Simulation summary

Rh4IrPt4 (space group I4/mmm) was studied in r²SCAN, where its principal EFG component V_zz at the Rh site equals -1.20 ×10²¹ V/m² and its rhodium electric field gradient (EFG) asymmetry parameter equals 0.36.
MgGeO3 ilmenite was studied in r²SCAN, where its electron mass m* in the basal (ab) plane equals 0.35 m0 and its electron m* (∥ c) equals 0.40 m0.
FeRh2O6 (space group No. 162) was studied in r2SCAN+U, where its CIELAB lightness equals 60, its colour parameter a* equals 1, its color parameter b* equals 4 and its C* value in CIELAB color space equals 4.
CsHgRuCl6 (space group P312) was studied in HSE06, where its computed band gap equals 1.90 eV.